crystal  space group  method  result  lab value
Sc2CdS4 thiospinel  -  the study of doping limits (r²SCAN+rVV10, against HSE06's band edges)  p-type Fermi-level pinning energy above the valence-band maximum 0.15 eV; n-type Fermi-level limit below E_C -0.60 eV; larger of the n-type and p-type doping limits 0.15 eV  -
zinc blende indium antimonide  F-43m  r²SCAN+rVV10  E_form -0.2 eV/atom  formation enthalpy -30.5 kJ/mol (cubic, 298 K)